Compound; System; Functional; Result
gaseous Mg(OiPr)2; -; PBE0-D3(BJ); "μ 0.00 D; highest occupied molecular orbital eigenvalue, ε_HOMO -7.07 eV; theoretical E_gap (HOMO-LUMO) 6.02 eV; zero-point vibrational energy 512.7 kJ/mol; standard molar entropy at 298 K 476 J/(mol K); harmonic wavenumber of the most intense infrared absorption 1274 cm⁻¹"
gaseous WCl4; -; PBE0-D3(BJ); "μ 0.01 D; highest occupied molecular orbital eigenvalue, ε_HOMO -6.56 eV; theoretical E_gap (HOMO-LUMO) 3.63 eV; zero-point vibrational energy 12.4 kJ/mol; standard molar entropy at 298 K 379 J/(mol K); harmonic wavenumber of the most intense infrared absorption 413 cm⁻¹"
gaseous OsS; name: osmium monosulfide; ωB97M-V without VV10//ωB97X-D3(BJ); dipole moment μ 3.11 D
gaseous C6H5I; name: iodobenzene; ωB97M-V without VV10//ωB97X-D3(BJ); dipole moment μ 1.67 D
gaseous Ge(NH2); name: amidogermanium; ωB97M-V without VV10//ωB97X-D3(BJ); dipole moment μ 1.31 D
two-atom system of uncharged Cu and Zr in free space; lowest-energy state found, μ > 0 for Zr(δ+) polarity; scalar-relativistic r2SCAN; "electric dipole moment at an internuclear distance of 0.25 Å -1.19 D; electric dipole moment at an internuclear distance of 0.3 Å 1.95 D; electric dipole moment at an internuclear distance of 0.35 Å 3.56 D; electric dipole moment at an internuclear distance of 0.4 Å -0.72 D; electric dipole moment at an internuclear distance of 0.45 Å 3.40 D; electric dipole moment at an internuclear distance of 0.5 Å 2.68 D"
gaseous Zr(NCO)4; name: tetrakis(isocyanato)zirconium; ωB97M-V without VV10//ωB97X-D3(BJ); dipole moment μ 0.03 D
gaseous TiH(N(CH3)2)2Cp; -; ωB97X-D3(BJ); μ 1.60 D